DFT results

Task: estimate the SCAN+rVV10 result for Al$_3$Y$_2$BN$_6$ in No. 146.
Answer: m$_e$* 0.36 m₀